When Ge at the Cu(111)/TaN(0001) coincidence interface with N-terminated WC-type TaN (most stable site, one solute atom per 0.66 nm², matched at 4:3 surface cells, rotated by 30°, TaN strained by -0.6% and -0.6%) is calculated with r²SCAN (remark: an idealized interface, with no sites tried inside the TaN), the shortest Ge-N distance from the solute is 1.87 Å, the shortest Ge-Cu distance from the solute is 2.44 Å, the Bader charge of the Ge solute is 0.45 e and the Voronoi volume of the Ge solute is 10.7 Å³.